Simulation summary

Q: What does DFT-r2SCAN give for Cl-doped Σ3 (111)[1-10] symmetric tilt grain boundary of fcc Cu (replacing copper 2.1 Å from the grain-boundary plane, one solute atom for every 0.66 nm²) (remark: this method missed its lab check)?
A: The segregation energy from a substitutional site in bulk Cu (negative if bound) is 0.01 eV.